First-principles data

monoclinic ZrO2 (space group P21/c), Nb on Zr's site next to a vacancy of O, charge -1, spin 1, on the O site with 4 Zr at a mean 2.21 Å, about C1 symmetry, nucleus: Nb with 6 O at 2.12 to 2.27 Å, part of the defect and with the most spin by DD-PBE0 on HSE06 geometries (remark: transition-metal guests' couplings missed their lab check; the orbital term is left out, and may be large) => axial ⁹³Nb hyperfine coupling b (A∥ = a + 2b) 23.7 MHz